First-principles data

With r2SCAN, we obtain for Ba$_2$CaC$_6$O$_6$N$_6$ in R-3 (at 300 K) a lattice thermal conductivity along the a axis of 2.6 W/(m·K), a lattice thermal conductivity along [010] of 2.6 W/(m·K) and a κ$_L$ along c of 2.4 W/(m·K).